First-principles data

We ran RPBE//rev-vdW-DF2 on SiHI3(ads) → SiI3(ads) + H(ads) on Si-terminated CoSi2(111) (remark: not checked against measurements) and found that its reaction energy (each species adsorbed separately) is -0.94 eV.

When gaseous CoBr (name: cobalt monobromide) is calculated with r2SCAN-D4//ωB97X-D3(BJ) (remark: not checked against measurements; a ground state's spin is unsure), the adiabatic electron affinity is 1.60 eV and the anion vertical detachment energy is 1.78 eV.

We ran HSE06-D3(BJ)//r2SCAN+rVV10 on the reaction O-H* + HfCp(NMe2)3 → O-Hf(C5H5)(NMe2)2* + HNMe2 (HfCp(NMe2)3 = (cyclopentadienyl)tris(dimethylamido)hafnium) at a full inhibitor layer of pivalic acid (bound by tBuCOOH + OH* → C5H9O2* + H2O; 2.8 per nm²), less one molecule per cell, on amorphous SiO2 with 4.1 OH per 100 Å² of surface (lateral cell area: 1.45 nm²) (remark: not checked against measurements; an unconfirmed saddle; one patch of a glass that a learned potential made; the slab has a lower form) and found that its transition-state energy (relative to the separated reactants) is -0.23 eV, its activation barrier (from the adsorbed state) is 0.84 eV and its shift of the transition-state energy by the inhibitor (inhibited less uninhibited surface, each at its best site) is 1.44 eV.

We ran r2SCAN+rVV10 on Si(111), with one F on each top Si atom (remark: an idealized termination; a thin slab's edges, which may be those of its other face) and found that its valence band maximum relative to the vacuum level is -6.69 eV and its conduction band minimum relative to the vacuum level is -5.53 eV.

When gaseous SiBr(OMe) (name: bromo(methoxo)silicon) is calculated with ωB97M-V//ωB97X-D3(BJ), the change in the cation's energy on relaxing from the neutral's geometry is -0.53 eV and the change in the anion's energy on relaxing from the neutral's geometry is -0.35 eV.

When heavily N-doped 4H-SiC (P6_3mc) with 6.25% substitution on the C sublattice (3.0×10²¹ cm⁻³) (uncharged dopants in a regular array, each on a quasi-cubic site next to 4 silicon atoms, r2SCAN lattice as before doping, 3m symmetry at the dopant, SOC ignored) is calculated with LAK on r2SCAN geometries (remark: not checked against measurements; another form is close in energy, and other methods may prefer it), the Fermi level above the conduction band edge (undoped host with as many electrons in jellium) is 0.541 eV.

When the third intermediate in the aqueous cleavage of the Si-N bond of Si(NHSiH3)(OH)2-NHSiH3 (a cluster model of silicon nitride) by acid hydrolysis with H3O⁺ (3 further explicit waters, etchant at 1 mol/L, associative path; at this point: adduct) is calculated with ωB97M-V/SMD//B3LYP-D4, the Si-N Wiberg bond order (bond to the leaving group) is 0.44, the intrinsic atomic orbital charge on the central Si is 1.83 e and the intrinsic atomic orbital charge on the leaving N is -0.93 e.

We ran ωB97M-V//ωB97X-D3(BJ) on gas-phase cleavage of the parent ion SnBr3I⁺ into the fragment ion SnBr3⁺ and atomic I (remark: not checked against measurements) and found that its dissociation energy at 0 K is 0.77 eV.